Computed values

1. monoclinic P21/c HfO₂ co-doped with Sr (6.25%) and Mo (6.25%) on the cation sublattice, 0 GPa, Hf₂₈Sr₂Mo₂O₆₄ quasirandom supercell, single configuration: r2SCAN+rVV10 mean static permittivity (at fixed strain) 19.9, lowest principal static permittivity (at fixed strain) 16.0, middle principal static permittivity (at fixed strain) 21.2, highest principal static permittivity (at fixed strain) 22.4
2. near-interface H_i at the GaN(11̄00)/Si₃N₄ interface, on the a-Si₃N₄ side, 4.6 Å from interface 2, bonds: 1 N at charge +1, 1 Si at charge -1: HISS (remark: one site in one model; a metastable level in HSE06; the same calculation in HSE06 missed its lab check) transition level above valence band of GaN (0/-1) 1.92 eV
3. V₂AlC in No. 194, Hf substituting for vanadium: RPBE on r2SCAN geometries (remark: not checked against measurements) solution energy (against bulk Hf and bulk V) 0.35 eV
4. reaction Ti(CH3CH(CH3)O)4(g) + 3 Al(CH3)3(g) → Al3Ti(s) + 4 CH3CHCH2(g) + 5/3 CH3CCH(g) + 4 CO(g) + 73/6 H2(g): r2SCAN+rVV10//rev-vdW-DF2 (remark: this method missed its lab check, putting depositions too far uphill) electronic reaction energy 20.42 eV, reaction free energy with each gas at 1 bar (200 °C) 6.98 eV, reaction free energy with each gas at 1 bar (300 °C) 4.74 eV, reaction free energy with each gas at 1 bar (400 °C) 2.48 eV